a parallel GaSe bilayer at 50% of the interlayer displacement from AbbA BccB to AbbA CaaC stacking (4 GPa pressure applied perpendicular to the layers, first letter is the lowest site, anion sites in capitals) was studied in HSE06-D3(BJ) on r2SCAN+rVV10 geometries (remark: not checked against measurements; sensitive to the layer spacing, which this method didn't relax), where its energy/enthalpy difference from AbbA BccB stacking equals 55.72 meV per unit cell.